Computed values

* orthorhombic Na2CuAs in Cmcm, +1% uniaxial strain along [001]: r2SCAN wavenumber of the lowest-lying optical phonon at the Brillouin zone centre (negative if imaginary) 93.87 cm^-1
* hexagonal AgCuAl in P-6m2: SevenNet-0 (machine-learned potential) elastic stiffness coefficient c44 14.38 GPa, Hill-averaged Poisson ratio 0.405, longitudinal sound velocity vl (polycrystalline) 4.412 km s⁻¹, transverse wave speed cT in a polycrystalline solid 1.764 km s⁻¹, Debye temperature ΘD from the average sound velocity 240.4 K
* tetragonal Mo3Au2 in I4/mmm: mBEEF mean atomic volume 16.0 A^3/atom
* MgMnPt2 in Pmmm, at 3 GPa: SevenNet-0 (machine-learned potential) mean atomic volume 15.5 A^3/atom